Simulation summary

MACE-MPA-0 (machine-learned potential) run on LaCr2SiGeC (P4mm) (remark: doubtful: the cell and its end members may not have kept one structure) finished: formation energy referenced to the P4/mmm phases of LaCr2Si2C and LaCr2Ge2C = 3.125 meV per atom